Calculations on Hf2VNi3 (space group R-3m) with DFT-LDA yield a density of electronic states g(E) within roughly 0.2 eV on either side of the Fermi level of 1.137 states/eV per atom.
With r²SCAN, we obtain for Ti2PBi (space group P63/mmc) a V/N of 18.8 Å³ per atom.
Calculations on Sr2HfPtO6 (space group Fm-3m) (at 5 GPa) with HSE yield a strong optical absorption onset E_onset at 10 μm⁻¹ of 5.222 eV, a reflectance R at λ = 589 nm of 12.59 %, a refractive index at 589 nm of 2.100, an Im(ñ) at 589 nm of 0.000, a refractive index at 193 nm of 2.756 and an Im(ñ) at 193 nm of 0.418.
Calculations on Mg2Be3SSe4 (space group R3m) with HSE yield an E_form of -1.06 eV/atom.
Calculations on Hf2ZrGeO8 (space group Cmmm) with MACE-MPA-0 (machine-learned potential) yield an incompressibility of 194 GPa.
Calculations on NaCaAs (space group F-43m) (on the lattice of NaCaP) with r²SCAN yield an electron band mass of 0.61 m_0.
Calculations on Ba2CrNbO6 (space group Fm-3m) (+1.6% uniaxial strain along [111], other dimensions held) with PBEsol+DMFT (remark: not the ground state) yield a largest paramagnetic-state d-shell local moment at long times of 2.895 μ_B and a largest instantaneous d-shell moment m_inst of 3.052 μ_B.
With PET-OMAD-S (machine-learned potential), we obtain for LuCuSSe (space group C2/m) an E_form of -1.19 eV/atom.
Calculations on ordered Rb0.25K0.75I (space group Cmmm) with vdW-DF3-opt1 yield a calculated bandgap of 3.85 eV.
With HSE, we obtain for W5Si3 (space group I4/mcm) (-0.8% biaxial strain in the (110) plane) a V/N of 14.1 Å³ per atom.
Calculations on SbN9 (space group R-3) (at 0.5 GPa) with evGW0@r2SCAN yield a calculated E_g (direct) of 5.140 eV and an optical transition energy (median) of 8.189 eV.
Calculations on PdNi6Co3Sn2 (space group P-3m1) with rMS-RPBEl (remark: doubtful: it includes the strain energy of another functional's geometry) yield an E_form of -0.02 eV/atom.
With SCAN+rVV10, we obtain for VCrB2 (space group Amm2) a density of electronic states g(E) within roughly 0.2 eV on either side of the Fermi level of 0.515 states/eV per atom and an average v_F of 3.667 10⁵ m/s.
Calculations on Ru2CoAl (space group P4/mmm) with GGA-PBEsol yield a density of electronic states g(E) within roughly 0.2 eV on either side of the Fermi level of 1.264 states/eV per atom, an average v_F of 2.489 10⁵ m/s, a spin polarisation of the electronic states near the Fermi level of -44.67 %, a G_VRH of 112.0 GPa, an aggregate Young's modulus Y (VRH) of 292.0 GPa and a c11 of 424.5 GPa.
With PET-OMat-S (machine-learned potential), we obtain for Cs2FeF5 (space group P4/mmm) an incompressibility of 21 GPa.
Calculations on SrFeN2 (space group Cmce) with r²SCAN yield a lattice parameter a of 5.519 Å, a cell parameter along the b axis of 10.97 Å, a c lattice constant of 7.356 Å, a crystallographic density D_x of 5.114 g/cm^3, an average nearest-neighbor distance ⟨d_NN⟩ of 1.953 Å and a minimum first-shell distance around Fe of 1.738 Å.